the gas-phase reaction Sn(OAc)2 → Sn(OAc) + OAc was studied in a collision-limit estimate on CCSD(T)//PBE0-D3(BJ) (remark: not checked against measurements; the program warned about an electronic state), where its log10 of the upper-bound first-order rate constant (s⁻¹) in the high-pressure limit at 200 °C equals -26.3, its log10 of the upper-bound first-order rate constant (s⁻¹) in the high-pressure limit at 300 °C equals -18.4 and its log10 of the upper-bound first-order rate constant (s⁻¹) in the high-pressure limit at 400 °C equals -12.8. Within a collision-limit estimate on ωB97M(2)//PBE0-D3(BJ), the gas-phase reaction WOF4(NH3) → WOF4 + NH3 (remark: not checked against measurements) is found to have a log10 of the upper-bound first-order rate constant (s⁻¹) in the high-pressure limit at 200 °C of 5.2, a log10 of the upper-bound first-order rate constant (s⁻¹) in the high-pressure limit at 300 °C of 7.2 and a log10 of the upper-bound first-order rate constant (s⁻¹) in the high-pressure limit at 400 °C of 8.6. the gas-phase reaction In(NMe2)2(OH) → In(NMe2)(OH) + NMe2 was studied in a collision-limit estimate on ωB97M(2)//PBE0-D3(BJ) (remark: not checked against measurements), where its log10 of the upper-bound first-order rate constant (s⁻¹) in the high-pressure limit at 300 °C equals -1.6 and its log10 of the upper-bound first-order rate constant (s⁻¹) in the high-pressure limit at 400 °C equals 1.6. Within a collision-limit estimate on CCSD(T)//PBE0-D3(BJ), the gas-phase reaction Y(SiH3)3 → Y(SiH3)2 + SiH3 (remark: not checked against measurements) is found to have a log10 of the upper-bound first-order rate constant (s⁻¹) in the high-pressure limit at 200 °C of -9.4, a log10 of the upper-bound first-order rate constant (s⁻¹) in the high-pressure limit at 300 °C of -4.7 and a log10 of the upper-bound first-order rate constant (s⁻¹) in the high-pressure limit at 400 °C of -1.5. the gas-phase reaction La(OMe)3 → La(OMe)2 + OMe was studied in a collision-limit estimate on r2SCAN-D4//PBE0-D3(BJ) (remark: not checked against measurements), where its log10 of the upper-bound first-order rate constant (s⁻¹) in the high-pressure limit at 200 °C equals -28.6, its log10 of the upper-bound first-order rate constant (s⁻¹) in the high-pressure limit at 300 °C equals -20.4 and its log10 of the upper-bound first-order rate constant (s⁻¹) in the high-pressure limit at 400 °C equals -14.6. the gas-phase reaction Sn(C5Me5)2 → Sn(C5Me5) + C5Me5 was studied in a collision-limit estimate on r2SCAN-D4//PBE0-D3(BJ) (remark: not checked against measurements), where its log10 of the upper-bound first-order rate constant (s⁻¹) in the high-pressure limit at 200 °C equals -4.0, its log10 of the upper-bound first-order rate constant (s⁻¹) in the high-pressure limit at 300 °C equals 0.2 and its log10 of the upper-bound first-order rate constant (s⁻¹) in the high-pressure limit at 400 °C equals 3.1. the gas-phase reaction [AlMe2(OMe)]2 → 2 AlMe2(OMe) was studied in a collision-limit estimate on r2SCAN-D4//PBE0-D3(BJ) (remark: not checked against measurements), where its log10 of the upper-bound first-order rate constant (s⁻¹) in the high-pressure limit at 200 °C equals -6.2, its log10 of the upper-bound first-order rate constant (s⁻¹) in the high-pressure limit at 300 °C equals -1.5 and its log10 of the upper-bound first-order rate constant (s⁻¹) in the high-pressure limit at 400 °C equals 1.7. the gas-phase reaction Mn(CF3)(CO)5 → Mn(CF3)(CO)4 + CO was studied in a collision-limit estimate on r2SCAN-D4//PBE0-D3(BJ) (remark: not checked against measurements), where its log10 of the upper-bound first-order rate constant (s⁻¹) in the high-pressure limit at 200 °C equals 0.6, its log10 of the upper-bound first-order rate constant (s⁻¹) in the high-pressure limit at 300 °C equals 3.7 and its log10 of the upper-bound first-order rate constant (s⁻¹) in the high-pressure limit at 400 °C equals 5.8. Within a collision-limit estimate on PBE0-D3(BJ), the gas-phase reaction W(CO)5(NCMe) → W(CO)4(NCMe) + CO (NCMe: acetonitrile) (remark: not checked against measurements) is found to have a log10 of the upper-bound first-order rate constant (s⁻¹) in the high-pressure limit at 200 °C of -2.0, a log10 of the upper-bound first-order rate constant (s⁻¹) in the high-pressure limit at 300 °C of 1.6 and a log10 of the upper-bound first-order rate constant (s⁻¹) in the high-pressure limit at 400 °C of 4.1. the gas-phase reaction In(OAc)3 → In(OAc)2 + OAc was studied in a collision-limit estimate on r2SCAN-D4//PBE0-D3(BJ) (remark: not checked against measurements), where its log10 of the upper-bound first-order rate constant (s⁻¹) in the high-pressure limit at 200 °C equals -20.2, its log10 of the upper-bound first-order rate constant (s⁻¹) in the high-pressure limit at 300 °C equals -13.1 and its log10 of the upper-bound first-order rate constant (s⁻¹) in the high-pressure limit at 400 °C equals -8.1. the gas-phase reaction Ta(NMe2)5 → Ta(NMe2)4 + NMe2 was studied in a collision-limit estimate on ωB97M(2)//PBE0-D3(BJ) (remark: not checked against measurements), where its log10 of the upper-bound first-order rate constant (s⁻¹) in the high-pressure limit at 400 °C equals -2.3. Within a collision-limit estimate on r2SCAN-D4//PBE0-D3(BJ), the gas-phase reaction LaCp2(NEtMe) → LaCp2 + NEtMe (remark: not checked against measurements) is found to have a log10 of the upper-bound first-order rate constant (s⁻¹) in the high-pressure limit at 200 °C of -14.2, a log10 of the upper-bound first-order rate constant (s⁻¹) in the high-pressure limit at 300 °C of -8.1 and a log10 of the upper-bound first-order rate constant (s⁻¹) in the high-pressure limit at 400 °C of -3.9. Within a collision-limit estimate on CCSD(T)//PBE0-D3(BJ), the gas-phase reaction TiPh(OMe)3 → Ti(OMe)3 + Ph (remark: not checked against measurements) is found to have a log10 of the upper-bound first-order rate constant (s⁻¹) in the high-pressure limit at 200 °C of -12.6, a log10 of the upper-bound first-order rate constant (s⁻¹) in the high-pressure limit at 300 °C of -7.0 and a log10 of the upper-bound first-order rate constant (s⁻¹) in the high-pressure limit at 400 °C of -3.0. the gas-phase reaction [IrCl(CO)2]2 → 2 IrCl(CO)2 was studied in a collision-limit estimate on r2SCAN-D4//PBE0-D3(BJ) (remark: not checked against measurements), where its log10 of the upper-bound first-order rate constant (s⁻¹) in the high-pressure limit at 200 °C equals -4.4, its log10 of the upper-bound first-order rate constant (s⁻¹) in the high-pressure limit at 300 °C equals -0.2 and its log10 of the upper-bound first-order rate constant (s⁻¹) in the high-pressure limit at 400 °C equals 2.7. Within a collision-limit estimate on r2SCAN-D4//PBE0-D3(BJ), the gas-phase reaction AlMeCl2(SMe2) → AlMeCl2 + Me2S (remark: not checked against measurements) is found to have a log10 of the upper-bound first-order rate constant (s⁻¹) in the high-pressure limit at 200 °C of 6.9, a log10 of the upper-bound first-order rate constant (s⁻¹) in the high-pressure limit at 300 °C of 8.9 and a log10 of the upper-bound first-order rate constant (s⁻¹) in the high-pressure limit at 400 °C of 10.3. the gas-phase reaction InMeCl2 → InCl2 + Me was studied in a collision-limit estimate on CCSD(T)//PBE0-D3(BJ) (remark: not checked against measurements), where its log10 of the upper-bound first-order rate constant (s⁻¹) in the high-pressure limit at 200 °C equals -11.4, its log10 of the upper-bound first-order rate constant (s⁻¹) in the high-pressure limit at 300 °C equals -6.3 and its log10 of the upper-bound first-order rate constant (s⁻¹) in the high-pressure limit at 400 °C equals -2.7. the gas-phase reaction [Sc(SiH3)3]2 → 2 Sc(SiH3)3 was studied in a collision-limit estimate on ωB97M-V//PBE0-D3(BJ) (remark: not checked against measurements; unsure, as CCSD(T) disagrees), where its log10 of the upper-bound first-order rate constant (s⁻¹) in the high-pressure limit at 200 °C equals -15.5, its log10 of the upper-bound first-order rate constant (s⁻¹) in the high-pressure limit at 300 °C equals -9.0 and its log10 of the upper-bound first-order rate constant (s⁻¹) in the high-pressure limit at 400 °C equals -4.5.